DFT results

Compound & Symmetry & System & Functional & Remark & Result \\
\hline
Sr8SiGe3O16 & P1 & - & SevenNet-0+D3(BJ) (machine-learned potential) & - & Voigt–Reuss–Hill shear modulus 40.80 GPa; E$_{VRH}$ 105.2 GPa; highest Gamma-point phonon wavenumber of the calculated cell 898.4 cm^-1; mixing enthalpy with respect to P21/c Sr$_2$SiO$_4$ and P21/c Sr$_2$GeO$_4$ 2.971 meV per atom; Hill-averaged Poisson ratio 0.289; polycrystalline P-wave velocity 5.347 km/s \\
Zr$_3$CAs & Cmcm & (110) surface plane, slab thickness = 6.6 Å & HSE06 hybrid DFT & - & theoretical band gap 0.00 eV \\
Mg$_2$AgAlSe$_4$ & I$\bar{4}$2m & (100) surface plane, slab thickness = 11.9 Å & GGA-PBEsol & - & surface energy 0.72 J m-2 \\
MgRu$_2$Ge$_2$ & P4/mbm & Pt substituting for Ru, substituted fraction x = 1/12 & BEEF-vdW & doubtful: it includes the strain energy of another functional's geometry & energy of substitution 0.02 eV \\
Pd$_4$Se$_2$Te$_3$S$_3$ & P1 & - & MS-PBEl & doubtful: it includes the strain energy of another functional's geometry & ΔE$_f$ -0.16 eV per atom \\
BaSr$_2$RhO$_5$ & Immm & (100) surface plane, slab thickness = 5.7 Å & HSE06 hybrid DFT & doubtful & E$_{vac}$ − E$_{CBM}$ 2.77 eV \\
Na$_5$NpO$_6$ & C2/m & neutral Na monovacancy (site 2 of 3), 36 atoms/cell & GGA-PBEsol & - & average outward movement of the atoms coordinating the defect site 0.090 Å; greatest distance moved by any host atom 0.224 Å \\
Sr$_3$SeTe$_2$ & Immm & (001) surface plane, slab thickness = 13.8 Å & HSEsol & - & VBM depth below vacuum 4.79 eV \\